Re substituting for Ni in ZrNi2Si2 in I4/mmm (1 in 10) was studied in r2SCAN+rVV10, where its density of states within about 0.4 eV of the Fermi energy equals 0.517 states/eV per atom.
A Pb_Sn center in K2NbSnO6 in Fm-3m, #225 (substituted fraction x = 1/4) was studied in r2SCAN+SOC (remark: doubtful: it includes the strain energy of another functional's geometry), where its substitution energy E_sub equals 3.3 eV.
A (111)-oriented film of Hf2Co6B (~9 Å thick, indexed on the ordered crystal's axes, outermost Co replaced by Ir) was studied in vdW-DF-cx, where its net magnetic moment μ equals 0.1 Bohr magnetons per atom.
Within HSE06+D3(BJ), a nanosheet of HfNb2Te6 in C2/m, #12 (2L) is found to have a density of states within about 0.2 eV of the Fermi energy of 0.453 states/eV per atom.